Simulation summary

At the DFT-LDA level, a (11$\bar{2}$0)-oriented HfBe$_{2}$ surface (P6/mmm) (9.4 Å film) shows a work function Φ of 4.45 eV.
At the r²SCAN level, Pb$_{7}$Se$_{6}$Te (C2/m) shows a calculated minimum direct band gap of 0.668 eV.
According to r²SCAN, a (001)-oriented In$_{6}$Co$_{4}$Ca surface (I$\bar{4}$2m) (9.5 Å film) has a surface energy σ of 1.23 J/m2.
At the DFT-LDA level, a nickel-for-gold substitution in AuSrP (P6$_{3}$/mmc) (1 in 8) (remark: doubtful: it includes the strain energy of another functional's geometry) shows a substitution energy E$_{sub}$ of 0.05 eV.
At the GGA-PBEsol level, Sn$_{2}$Au$_{2}$CuAg (Immm) shows an electronic DOS in a window of about ±0.2 eV centered on the Fermi energy of 0.329 states/eV per atom.
At the HSE level, a neutral tin-on-platinum antisite in SnPtTa$_{6}$ (Pm$\bar{3}$) (32-atom cell, from the pure elements) (remark: doubtful: it includes the strain energy of another functional's geometry) shows an E$_{f}$ of 0.92 eV.
According to PET-MAD-S 1.6 (machine-learned potential), In$_{2}$PSb (Ima2) (remark: without LO-TO splitting) has a top zone-centre optical mode of 298 cm⁻¹.
According to r²SCAN, Mo$_{4}$Nb$_{3}$Ta (Pmmm) has a unit-cell parameter a of 3.220 Å, a cell parameter along the b axis of 4.546 Å and a unit cell dimension c of 9.106 Å.
At the r²SCAN+D3(BJ)-ATM level, a neutral Y interstitial in Y2AuIn8 (P4/mmm) (33-atom cell, from the pure elements) (remark: doubtful) shows an E$_{f}$ of -0.09 eV.
According to r²SCAN+rVV10, Pt4SSe6Te (Cm) has a unit-cell parameter a of 21.94 Å, a cell parameter along the b axis of 3.751 Å and a unit cell dimension c of 6.491 Å.
At the HSE level, a neutral platinum-on-magnesium antisite in L12 Pt$_{3}$Mg (32-atom cell) shows an electronic DOS in a window of about ±0.4 eV centered on the Fermi energy of 0.657 states/eV per atom.
At the HSE level, FeNaO$_{6}$I (P312) (remark: doubtful: it includes the strain energy of another functional's geometry) shows a ΔE$_{f}$ of -0.88 eV/atom.